First-principles data

BN, sheet
functional: PET-OMAD-S (machine-learned potential)
mean in-plane Young's modulus of the sheet: 261.0 N/m